First-principles data

Formula  Space group  Case  Method  Remark  Result
elementary step HCOOH(ad) → CHOH(ad) + O(ad) on acac-modified Mo(110) (ligand density 2.3 nm⁻²)  -  1.75 nm² cell, acac: acetylacetonate  r²SCAN+rVV10//rev-vdW-DF2  the same calculation in rev-vdW-DF2 missed its lab check on clean surfaces' barriers; the layer has a lower arrangement that the search missed; any barrier to entering the layer is left out  energy of the activated complex relative to the reactant in the gas phase -1.20 eV
wurtzite ZnO  P6_3mc  Li_Zn-Sn_Zn complex, global-minimum configuration found for each charge state  r2SCAN meta-GGA  not checked against measurements  relaxation volume ΔV_rel of the +1 charge state, Fermi energy at the valence band edge 7.5 Å³; relaxation volume (charge state +1, electron reservoir at the CBM) 9.2 Å³; biaxial strain coefficient of the formation energy ((001) plane, tensile strain positive) in charge state +1, Fermi energy at the valence-band maximum -163 meV/%; strain derivative of the defect formation energy for uniaxial stress along [100] (tensile strain positive), charge state +1, E_F at the VBM, minimum over defect orientations -43 meV/%; upper limit over orientations of the formation energy vs. tensile strain slope, uniaxial stress along [100], charge +1, Fermi energy at the valence band edge -42 meV/%
the reaction Ni(CH2CHCH2)(Cp)* + H* → Ni(Cp)* + CH3CHCH2* on Ni-terminated δ-Ni2Si(100) (axes b < a < c) precovered with 7.6 H per nm²  -  1.05 nm² cell  harmonic transition-state theory on r²SCAN+rVV10//rev-vdW-DF2  the same calculation in rev-vdW-DF2 missed its lab check on clean surfaces' barriers; the layer rearranges into a higher form than its reference, and a lower one may exist; an adsorbate's ring lies on the surface, and has nearly left its metal; the barrier may be too low, as DFT didn't follow the whole path; DFT didn't follow the whole path; may be too fast, as any rise to the separated fragments isn't counted  lg(k_f/s⁻¹) at 200 °C, site-normalised, unit coverages 3.6; lg(k_f/s⁻¹) at 300 °C, site-normalised, unit coverages 5.2; lg(k_f/s⁻¹) at 400 °C, site-normalised, unit coverages 6.4
zinc-blende-structure ZnS(110), clean  -  etch step (*Cl)(*SH)2ZnCl → the surface without it + ZnCl2(g) (ZnCl2 leaving; once the site has reacted with 2 HCl), 1.22 nm² surface cell  rev-vdW-DF2//r²SCAN+rVV10  not checked against measurements  ΔE_rxn (to separated products) 0.95 eV